Formula & Symmetry & Theory & Change of the gap with temperature near 300 K at a fixed lattice, with r2SCAN's phonons [meV/K] \\
\hline
wurtzite-derived MgGeN2 & - & r2SCAN & -0.433 \\
alpha-MgSO4 & - & r2SCAN & -0.919 \\
ordered Mg0.25Zn0.75Te & I-42m, No. 121 & r2SCAN & -0.405 \\
CaZn2P2 & P-3m1, No. 164 & r2SCAN & -0.181 \\